Simulation summary

Within full matrix elements in PBEsol, on HSE06's bands, beta-AgI (P63mc) is found to have an electron mobility from full matrix elements of 220 cm²/(V s) and a hole mobility from full matrix elements of 37 cm²/(V s). 2H-SiC (P63mc) (carriers: electrons) was studied in full matrix elements in PBEsol, on HSE06's bands, where its electron mobility from full matrix elements equals 1700 cm²/(V s). Th3P4-type Ti3N4 (I-43d) (carriers: electrons) was studied in full matrix elements in PBEsol, on HSE06's bands, where its electron mobility from full matrix elements equals 420 cm²/(V s). Within full matrix elements in PBEsol, on HSE06's bands, ZnGa2GeAs4 (I-42m, #121) (carriers: electrons) is found to have an electron mobility from full matrix elements of 16000 cm²/(V s). Within full matrix elements in PBEsol, on HSE06's bands, CuBe2BS4 (I-42m, #121) (carriers: electrons) is found to have an electron mobility from full matrix elements of 550 cm²/(V s). BaMg2BiSb (P2/m, #10) was studied in full matrix elements in PBEsol, on HSE06's bands, where its electron mobility from full matrix elements equals 110 cm²/(V s). HgBeSe2 (I-42d) (carriers: electrons) was studied in full matrix elements in PBEsol, on HSE06's bands, where its electron mobility from full matrix elements equals 420 cm²/(V s). Within full matrix elements in PBEsol, on HSE06's bands, ZnGa2SiAs4 (I-42m, #121) (carriers: electrons) is found to have an electron mobility from full matrix elements of 2300 cm²/(V s). Within full matrix elements in PBEsol, on HSE06's bands, spinel MgGa2O4 (Fd-3m) (carriers: electrons) is found to have an electron mobility from full matrix elements of 340 cm²/(V s). Within full matrix elements in PBEsol, on HSE06's bands, alpha-PbO (P4/nmm) is found to have an electron mobility from full matrix elements of 150 cm²/(V s) and a hole mobility from full matrix elements of 11 cm²/(V s). Within full matrix elements in PBEsol, on HSE06's bands, BaSrZn4P4 (P-3m1, #164) (carriers: electrons) is found to have an electron mobility from full matrix elements of 65 cm²/(V s). Within full matrix elements in PBEsol, on HSE06's bands, Cu2Al2Te3Se (Fmm2) (carriers: electrons) is found to have an electron mobility from full matrix elements of 790 cm²/(V s). MgSnSb2 (I-42d, #122) (carriers: electrons) was studied in full matrix elements in PBEsol, on HSE06's bands, where its electron mobility from full matrix elements equals 690 cm²/(V s). Rb2O2 (rubidium peroxide) (Immm, #71) (carriers: electrons) was studied in full matrix elements in PBEsol, on HSE06's bands, where its electron mobility from full matrix elements equals 17 cm²/(V s). Within full matrix elements in PBEsol, on HSE06's bands, α-titanium nitride bromide (carriers: electrons) is found to have an electron mobility from full matrix elements of 74 cm²/(V s). AlTe (aluminum monotelluride) (R3m, #160) (carriers: electrons) was studied in full matrix elements in PBEsol, on HSE06's bands, where its electron mobility from full matrix elements equals 170 cm²/(V s). rutile tin dioxide (P42/mnm, #136) was studied in full matrix elements in PBEsol, on HSE06's bands, where its electron mobility from full matrix elements equals 390 cm²/(V s). Within full matrix elements in PBEsol, on HSE06's bands, β-NaFeO2-type magnesium tin nitride is found to have an electron mobility from full matrix elements of 880 cm²/(V s). Within full matrix elements in PBEsol, on HSE06's bands, BaSe2 (barium diselenide) (C2/c, #15) (remark: not converged) is found to have an electron mobility from full matrix elements of 31 cm²/(V s). WSe2 (tungsten diselenide) (P-6m2, #187) (carriers: electrons) was studied in full matrix elements in PBEsol, on HSE06's bands, where its electron mobility from full matrix elements equals 820 cm²/(V s). Within full matrix elements in PBEsol, on HSE06's bands, rocksalt barium oxide (Fm-3m, #225) (carriers: electrons) is found to have an electron mobility from full matrix elements of 45 cm²/(V s). Within full matrix elements in PBEsol, on HSE06's bands, BaBi2O6 (P-31m, #162) is found to have an electron mobility from full matrix elements of 50 cm²/(V s). 1T-zirconium diselenide (P-3m1, #164) was studied in full matrix elements in PBEsol, on HSE06's bands, where its electron mobility from full matrix elements equals 52 cm²/(V s). Within full matrix elements in PBEsol, on HSE06's bands, CdAl3As3Se (R3m, #160) (carriers: electrons) is found to have an electron mobility from full matrix elements of 700 cm²/(V s).